First-principles data

amorphous CaMgSi2O6, reaction Ca-O + H2 → Ca-H + H-O of one molecule with one Ca-O bond, at the bond with the lowest transition state found; rev-vdW-DF2 on r2SCAN+rVV10 geometries (remark: barely checked against measurements; a learned potential made the glass; probably about 0.2 eV too low, to judge by coupled cluster on molecules; the search is unsure in glasses with a metal; the attacked bond doesn't fully break); activation barrier (from the molecule's lowest state beside the bond): 0.94 eV
gallium zinc oxide (amorphous, 1 Ga per 5 Zn), Zn atom (bonded to 4 O; 2.81 Å from the defect) at interstitial H (charge -1; as H on metal; nearest metals Zn at 1.5 Å, Zn at 2.0 Å, Zn at 2.7 Å, Zn at 2.8 Å and Zn at 3.0 Å); LAK on r2SCAN geometries (remark: such values missed their lab check; a learned potential made the glass; usually not the lowest form at this charge); quadrupole coupling C_Q of ⁶⁷Zn: -7.5 MHz
the reaction SiH3Cl* → SiH3* + Cl* on Si-terminated CoSi2(111) precovered with 4.0 (Cp) per nm², 1.49 nm² cell; harmonic transition-state theory on rev-vdW-DF2 (remark: this method missed its lab check on clean surfaces' barriers; the layer has a lower arrangement that the search missed; a structure isn't fully relaxed; a lower path, on which other bonds change too, may exist; the barrier may be too low, as DFT didn't follow the whole path); log10 of the forward rate constant in s⁻¹ (200 °C): -3.7; log10 of the forward rate constant in s⁻¹ (300 °C): -0.7; log10 of the forward rate constant in s⁻¹ (400 °C): 1.5; log10 of the reaction probability per collision from the gas (300 °C, if the layer doesn't block it): -13.1
polar orthorhombic (Pca21) Hf0.5Zr0.5O2, (011) film at -2% biaxial strain, one quasi-random Hf16Zr16O64 cell, uniform polarization reversal with oxygen crossing the cation planes, through Pbcm; r2SCAN+rVV10; mean travel of the anions relative to the cations: 0.666 Å; effective charge of an anion over its travel: -2.01 e
disilicon dinitride oxide (Cmc2₁, #36), substitutional Sc impurity at the Si site, charge-state-specific ground-state geometry; r²SCAN (remark: not checked against measurements); lowest principal value of the elastic dipole (positive if it expands the crystal) (charge -1, Fermi level at the valence band top): 7.6 eV; middle principal value of the elastic dipole (positive if it expands the crystal) (charge -1, Fermi level at the valence band top): 14.4 eV; highest principal value of the elastic dipole (positive if it expands the crystal) (charge -1, Fermi level at the valence band top): 18.8 eV
nickel (Fm3̄m, #225), kink in the {100}-microfaceted close-packed step (A step) on the (111) surface, non-reconstructed (659) vicinal model, 8.6 Å between kinks, 8.1 Å terraces; RPBE on rescaled PBEsol geometries (remark: the same calculation in r2SCAN+rVV10 missed its lab check); kink formation energy: 149 meV; mean distance between thermal kinks (estimated at 25 °C for independent kinks): 41 nm; mean distance between thermal kinks (estimated at 200 °C for independent kinks): 5.0 nm; mean distance between thermal kinks (estimated at 400 °C for independent kinks): 1.9 nm
OH-terminated α-cristobalite SiO₂(101) bearing 4.9 single Si–OH groups per square nanometer, O atom (in CoHO2; bonded to O and Co; accepting an H bond from O) of the adsorbed product of the step O-Co(C5H5)* + H2O2 → O-Co(OOH)* + CpH (earlier: CoCp2 binds at O-H and loses Cp as CpH), adsorbed at an areal density of 0.61/nm²; r2SCAN ΔSCF on r2SCAN+rVV10 geometries (remark: its lab check passed, but had no case like this; the product may have lower forms); core-level O 1s binding energy (from the vacuum level of the adsorbate-free surface, calibrated to one measured line): 537.79 eV; core-level O 1s binding-energy shift (relative to the substrate's own line): -0.18 eV; initial-state part of the O 1s shift (relative to the substrate's own line): 0.59 eV; final-state (screening) part of the O 1s shift (relative to the substrate's own line): -0.77 eV
N on O's site with added F near the interface of amorphous Al2O3 on amorphous InGaZnO4, 6.5 Å into the amorphous InGaZnO4 from interface 1; r²SCAN (remark: one site in one model; one charge is only metastable; the glass itself may hold the carrier; includes a wider rearrangement of the stack; its depth differs with its charge; the same calculation in HSE06 missed its lab check); transition level above valence band of amorphous InGaZnO4 (+1/0): 1.54 eV; transition level above valence band of amorphous InGaZnO4 (0/-1): 2.17 eV